Formula & Space group & Theory & Remark & Mixing energy relative to NbNi2 and VNi2 in the I4/mmm structure [meV atom⁻¹] \\
\hline
Nb3VNi8 & Immm & rVV10 & doubtful: it includes the strain energy of another functional's geometry & 10.46 \\